With HSE, we obtain for ZnGeTeO6 (P312, #149) a formation energy of -1.31 eV/atom.
With r2SCANh, we obtain for Bi3AlO6 (Cc, #9) a formation energy of -1.72 eV/atom.
With r²SCAN, we obtain for Li2AcPt3 (P6/mmm) a formation energy of -0.90 eV/atom.
With r²SCAN, we obtain for Hf2TiNb4C5 (C2/m, #12) a formation energy of -0.77 eV/atom.
With r²SCAN, we obtain for Ni2CuAl3 (Cmmm, #65) a formation energy of -0.54 eV/atom.
With GGA-PBEsol, we obtain for Li2TiTaAl4 (P4/mmm, #123) a formation energy of -0.24 eV/atom.
Calculations on KIn5Sb5 (R-3m, #166) with r2SCAN+rVV10 yield a formation energy of -0.23 eV/atom.
Calculations on Hf32C31 (Pm-3m, #221) with r²SCAN yield a formation energy of -1.08 eV/atom.
With r²SCAN, we obtain for BiW2O7 (P2/c, #13) a formation energy of -2.06 eV/atom.
With r²SCAN, we obtain for TiTaC2 (R-3m, #166) a formation energy of -0.90 eV/atom.
With r²SCAN, we obtain for Zr5Sb3N (P63/mcm) a formation energy of -1.05 eV/atom.
Calculations on YTaBe2Si2 (P-3m1, #164) with r²SCAN yield a formation energy of -0.53 eV/atom.